Calculated properties

| crystal | space group | case | functional | remark | result |
|---|---|---|---|---|---|
| tetragonal CaInN(110) surface | P4/nmm, no. 129 | d_slab = 10.2 Å | r2SCAN | - | average nearest-neighbour interatomic distance 2.175 Å; film thickness t from the outermost nuclear positions 8.299 Å; shortest interatomic distance 2.069 Å |
| trigonal RbScGeBr₆ | P312, no. 149 | - | r2SCAN | doubtful: it includes the strain energy of another functional's geometry | enthalpy of formation -1.6 eV/atom |
| hexagonal Y₃MnAl₃Ge₂ | P6̄2m, no. 189 | Y_Al[0], 27 atoms/cell | PBEsol+DMFT | not the ground state | maximum PM-phase persistent d-shell moment 2.558 μB; maximum instantaneous local moment of a d shell 2.950 μB |
| VCr2 | I4/mmm | (001) surface, 17.2 Å film | PBEsol | - | surface energy per unit area 3.9 J m-2 |
| MnWN2 | P63/mmc | Cr substituting for W, 1 in 8 | MACE-MPA-0 (machine-learned potential) | - | ΔE_sub 0.3 eV |
| ZrNb₂C₂ | - | (100) slab, ≈10-Å-thick layer with the outermost C substituted by Ge, indices in the ordered crystal's lattice basis | v2-sregTM | - | DOS within ~0.2 eV of EF 0.594 states/eV per atom |
| triclinic Gd₃CuO₆ | P1̄, no. 2 | - | SevenNet-0+D3(BJ) (machine-learned potential) | without LO-TO splitting | top zone-centre optical mode 595 cm^-1 |
| Mg4NiCu2 | R-3m | (0001) surface, 14.0 Å film | HSE06 | - | electron work function 3.4 eV |
| BaGeAs2O8 | C2/m | neutral Ge-on-As antisite, 36-atom cell | PBEsol | - | total magnetization of the cell 1 μB; largest single-site spin moment (m_max) 0.293 μB |
| monoclinic Ba₂SrCaTe₄ | P2/m, no. 10 | - | LDA | - | orientationally averaged effective hole mass (harmonic average) 0.358 m0 |
| monoclinic Hf₂VS₄Te₂ | C2/m, no. 12 | nanosheet, 2L | LDA | - | spin polarization around the Fermi energy 75.48 %; largest single-site spin moment (m_max) 1.339 μB |
| NiBi2O6 | Pnnm | neutral Ni interstitial, 36-atom cell, from the pure elements | r2SCAN | doubtful: the cells may be in different spin or electronic states, so their differences needn't come from the stated change | defect formation enthalpy ΔHf -1.3 eV |
| monoclinic Zr₂TaSnSe₈ | Pm, no. 6 | nanosheet, 1L | HISS | - | DOS within ~0.2 eV of EF 0.211 states/eV per atom |
| tetragonal YZrBi | I4/mmm, no. 139 | - | SevenNet-0 (machine-learned potential) | without LO-TO splitting | top zone-centre optical mode 149 cm^-1 |
| monoclinic Na₃VBr₆ | C2, no. 5 | Va_Na[0] (site 2 of 3), 30-atom supercell, elemental reference states | r2SCAN | - | defect formation enthalpy ΔHf 3.8 eV |
| tetragonal PtAu₂Zn | P4mm, no. 99 | Ni_Zn, substitution level 1/8 | r2SCAN | - | DOS within ~0.4 eV of EF 0.337 states/eV per atom |